DFT results

We ran LAK on r2SCAN geometries on an O atom (bonded to 3 Ga; 2.72 Å from the defect) at interstitial H (charge +1; as a hydroxyl; nearest metals In at 2.3 Å, Zn at 2.4 Å, Zn at 2.4 Å, Ga at 2.7 Å and In at 2.8 Å) in amorphous InGaZnO₄ cooled from the melt at 3 K/ps (remark: such values missed their lab check; a learned potential made the glass; includes a lasting rearrangement of the glass) and found that its quadrupole coupling C_Q of ¹⁷O is 4.80 MHz.